Within HSE06+D3, Ag3CuTeSe (space group I2_13) is found to have a HSE06 bulk modulus of 57 GPa, a shear modulus (HSE06) of 17 GPa, a Young's modulus calculated with HSE06 of 45 GPa, a mean acoustic wave velocity of 1.62 km s⁻¹ and a minimum single-crystal shear modulus G_min of 13.9 GPa.